r²SCAN gives the (100) surface of Pd2Sb (Cmc21) (ending in Pd2Sb over Pd2Sb) a scalar surface stress ½ Tr f (positive if tensile) of -0.2 N/m. r2SCAN+U gives the Ni₃Sb₄O₆F₆(100) surface (No. 217) (terminated by a half-occupied layer of O₂F₂, with 2 Sb beneath, from the bulk band edges) a conduction band minimum below the vacuum level of 3.64 eV. r²SCAN gives the (001) surface of TaIrSi (Pnma) (ending in Ta over Si) an out-of-plane displacement of outer tantalum atoms (positive away from the slab centre) of -0.18 Å. HSE06 predicts that the point defect Pᵢ in 2H-WSe₂ has an E(0/-) - E_VBM of 0.42 eV and an E_CBM - E(0/-) of 1.10 eV. HSE06 gives the (B_Si + Fᵢ) complex in low quartz (SiO₂) (remark: B_Si–F_i(0) can rearrange into a lower defect; B_Si–F_i can rearrange into a lower defect) an E(0/-) - E_VBM of 3.87 eV and an E_CBM - E(0/-) of 3.91 eV. r2SCAN with HSE06 band edges gives the point defect V_S in AgCu₂PS₄ (No. 31) (4b site (0.22, 0.66, 0.63), under growth conditions most favorable to the defect) (remark: further charges may be stable) a formation energy in the 0 charge state with the Fermi level at the valence band maximum of 1.12 eV. r2SCAN with HSE06 band edges gives the point defect V_Ba in Ba₃Si₄P₆ (No. 11) (2e site, x = 0.91, y = 0.25, z = 0.64, in the growth limit that most favours the defect) (remark: further charges may be stable) a formation energy with the Fermi level at midgap of 0.92 eV. HSE06 gives La on Zr's site next to Mg on Zr's site in monoclinic ZrO2 (P21/c) (remark: the host may rearrange around La_Zr–Mg_Zr(-1)) a metastable E(-/2-) - E_VBM of 1.99 eV and a metastable E_CBM - E(-/2-) of 3.22 eV.